Computed values

At the SevenNet-l3i5 (machine-learned potential) level, DyCd₃ in I4/mmm (remark: doubtful) shows a ΔE_f of -0.27 eV/atom.
At the DFT-LDA level, PdRuHf₂P₂ in P4̄m2 shows a directionally averaged hole effective mass (harmonic mean) of 0.614 m_0.
According to DFT (PBEsol), In₃Rh₄Sc in R3̄m has a density of states within about 0.2 eV of the Fermi energy of 0.517 states/eV per atom, a Hill shear modulus of 56.22 GPa, a Young's modulus (Voigt–Reuss–Hill average) of 152.1 GPa, a C11 of 271.4 GPa, a C12 of 133.3 GPa and a C13 of 108.2 GPa.
At the DFT (PBEsol) level, 2H-NiSrO₃ ((112̄0) in-plane biaxial strain of +1.6%) shows an average volume per atom of 11.9 Å3/atom.
At the HSE06 hybrid DFT level, WC in P63/mmc shows a density of states within about 0.2 eV of the Fermi energy of 0.216 states/eV per atom and an average Fermi velocity of 5.390 10⁵ m/s.
According to r2SCAN meta-GGA, PbCu₂GeS₂Se₂ in C2 has a ΔE_f of -0.38 eV/atom.
According to r2SCAN meta-GGA, BiAl₃Te₂ in I4/mmm (constrained to the In₃BiTe₂ lattice) has a mean nearest-neighbor separation of 3.000 Å and an Al-site bond length averaged over the 6 nearest neighbours of 3.122 Å.
At the GAM level, Cd₂IrSr₂ in C2/m shows a calculated band gap of 0.00 eV.
According to DFT-LDA, PbV₄C₂As in P6̄m2 has a density of states within about 0.2 eV of the Fermi energy of 0.718 states/eV per atom.
At the AM05 level, MnB4 in Pnnm shows a net magnetic moment μ of 0.10 μB per atom.
According to GFN1-xTB (tight binding), SnSi₅Ge₆ in C222 has an average volume per atom of 23.7 Å3/atom.
According to r2SCAN meta-GGA, AlHf₂N in R3m has a mass per unit volume of 10.61 g/cc, a mean nearest-neighbor separation of 2.404 Å, a cell length a of 3.164 Å, a lattice constant c of 21.56 Å and an Al-site bond length averaged over the 12 nearest neighbours of 3.055 Å.